Simulation summary

crystal  space group  case  method  remark  substitutional energy [eV]
Ir1 Mg1 Pt1 Ti1  I-4m2  nickel substitutional on platinum, substituted fraction x = 1/8  HSE  -  1.5
Al4 Co1 Ni2 Ti1  P4/mmm  magnesium substitutional on titanium, substituted fraction x = 1/4  GGA-PBEsol  -  1.1
Pb5 Sn1 Te6  P2/m  antimony substitutional on tellurium (site 2 of 4), substituted fraction x = 1/12  r2SCAN+rVV10  doubtful: it includes the strain energy of another functional's geometry  1.2
Ir2 Ru1 Si2  P-3m1  gold substitutional on iridium, substituted fraction x = 1/12  r²SCAN  -  0.9
ordered In0.375Ga0.5Al0.125N  R3m  lead substitutional on indium (site 2 of 3), substituted fraction x = 1/9  HSE  doubtful: it includes the strain energy of another functional's geometry  2.6
Ca1 Hf1 Pd6  P4/mmm  barium substitutional on calcium, substituted fraction x = 1/4  MACE-MPA-0 (machine-learned potential)  -  1.4
ZrTi3N4  I4/mmm  C substituting for N (next to 4 Ti and 2 Zr), 1 in 16  HSE  -  1.3
TiCuAl  Amm2  Li substituting for Cu (site 2 of 3), 1 in 12  r²SCAN  -  1.0
Pt1 Si2 Zr2  P4/mbm  copper substitutional on platinum, substituted fraction x = 1/6  BEEF-vdW  -  1.7
Ag3 N1 O3 Se1  R3c  calcium substitutional on silver, substituted fraction x = 1/12  GGA-PBEsol  -  -4.6
C1 Ge6 Si7  R3  gallium substitutional on silicon (site 2 of 3), substituted fraction x = 1/14  DFT-LDA  doubtful: it includes the strain energy of another functional's geometry  0.3
Co2 Ni3 Pd3  Cm  copper substitutional on palladium (next to 4 Co, 5 Ni and 3 Pd), substituted fraction x = 1/9  HSE  doubtful: it includes the strain energy of another functional's geometry  0.7
GaAl2BP4  Amm2  Zn substituting for Al, 1 in 8  HSE  doubtful: it includes the strain energy of another functional's geometry  1.7
Bi2 Ca2 O7  Imma  zirconium substitutional on bismuth (site 1 of 2), substituted fraction x = 1/8  r²SCAN  -  -6.1
Au3 Cu13  Amm2  platinum substitutional on gold (next to 2 Au and 10 Cu), substituted fraction x = 1/6  GGA-PBEsol  -  -0.4
ordered CuIn0.5Ga0.5Te2  I-42m  silicon substitutional on gallium, substituted fraction x = 1/4  PET-MAD-S 1.6 (machine-learned potential)  -  1.5
C1 Mg1 Sc1 Zr2  P4/mmm  indium substitutional on magnesium, substituted fraction x = 1/8  r2SCAN+rVV10  -  -1.7
AuCu4Sn  F-43m  Si substituting for Sn, 1 in 4  GGA-PBEsol  -  0.6
S1 Se1 W1  P-6m2  molybdenum substitutional on tungsten (next to 6 S), substituted fraction x = 1/8  DFT-LDA  doubtful: it includes the strain energy of another functional's geometry  -0.3
ordered Hf0.5Zr0.5Zn2  F-43m  titanium substitutional on hafnium, substituted fraction x = 1/4  PET-OMat-S (machine-learned potential)  -  0.0
Bi2 Cu1 In2  C2/c  magnesium substitutional on indium, substituted fraction x = 1/12  DFT-LDA  doubtful: it includes the strain energy of another functional's geometry  -0.3
inverse Heusler Mn2CoGa  F-43m  Ag substituting for Mn (next to 4 Co and 4 Mn), 1 in 16  PET-OMat-S (machine-learned potential)  -  1.9
Ca1 Pd3 Si2  Imm2  tantalum substitutional on calcium (site 2 of 2), substituted fraction x = 1/6  MACE-MPA-0 (machine-learned potential)  -  3.2
Ca1 Co1 Ru1 Si2  I-4m2  platinum substitutional on cobalt, substituted fraction x = 1/5  r²SCAN  -  -1.6